HSE06 on r2SCAN geometries run on a-InGaZnO₄ (cooling rate 270 K/ps), O atom (bonded to 1 In, 1 Ga and 1 Zn; 2.68 Å from the defect) at an O vacancy holding one H (charge -1; as H on metal; the missing O was bonded to 2 In, 1 Ga and 1 Zn; nearest metals In at 1.9 Å, Ga at 1.9 Å, Zn at 2.0 Å, In at 2.7 Å and Ga at 3.6 Å) (remark: such values missed their lab check; a learned potential made the glass; it may ionize in a larger cell; metals trap two of the electrons, and in HSE06 such forms are almost never as stable as charge +1) finished: ¹⁷O quadrupole coupling constant (C_Q) = 4.10 MHz